Computed values

According to r2SCAN+rVV10, the etch step *MoF4 + *F → MoF5(g) (the Mo is an adatom, and takes F from the terrace) on F-covered Mo(110) (3.6 F atoms per nm² on the terrace) (1.12 nm² cell) (remark: the open-shell product is less sure) has a zero-point correction to the reaction energy (to the separated products) of 0.00 eV.
At the r²SCAN level, a free-standing 0.9 nm thick (010) film of TiSi₂ in Cmcm (6 atomic layers, both faces Si-terminated and cut 1.99 Å above the next Ti layer, 300 K, current along [001]) (remark: not checked against measurements) shows a ballistic conductance per width (Fermi level shifted by -0.2 eV) of 11.1 G₀/nm, a ballistic conductance per width (Fermi level shifted by -0.1 eV) of 10.9 G₀/nm, a ballistic conductance per width (Fermi level shifted by +0.1 eV) of 8.06 G₀/nm and a ballistic conductance per width (Fermi level shifted by +0.2 eV) of 7.23 G₀/nm.
At the r2SCAN on HSE06 geometries level, Si-site Al in quartz (SiO₂) in P3₂21 (charge 0, spin 1/2, about C1 symmetry, nucleus: O with 1 Si at 1.60 Å and 1 Al at 1.71 Å, 2.67 Å from the atom with the most spin) (remark: HSE06, which gave the structure, may spread the hole too far; the sign means little, as η is near 1) shows a quadrupole coupling eQVzz/h of ¹⁷O of -2.59 MHz.
At the r²SCAN level, a Zn atom (neighbours O at 1.90, 1.97, 1.97 and 2.02 Å; nearest metal Ga at 2.97 Å) in non-crystalline InGaZnO₄ (defect-free, quenched sample 6) (remark: not checked against measurements; a learned potential made the glass) shows an initial-state Zn 1s binding-energy shift (relative to its element's mean in the defect-free film) of -0.49 eV.